First-principles data

Calculations on the EBCHDRu/CH<sub>3</sub>OH thermal ALD process for Ru on Ru(0001) (doses: 10 Pa for 2 s then 100 Pa for 10 s, with 5 s purges, PhEt: ethylbenzene, chd: 1,3-cyclohexadiene) with a mean-field microkinetic model on rev-vdW-DF2 (worse than guessing on published processes) (remark: this model missed its lab check; the model has no sink for the precursor's carbon, so any that stays limits growth; no growth of Ru, with solid C favoured; that may be false, as this functional puts deposition too far uphill) yield a net Ru growth per cycle (100 °C) of 0.00 atoms/nm², a net Ru growth per cycle (200 °C) of 0.00 atoms/nm², a net Ru growth per cycle (300 °C) of 0.00 atoms/nm² and a net Ru growth per cycle (400 °C) of 0.00 atoms/nm².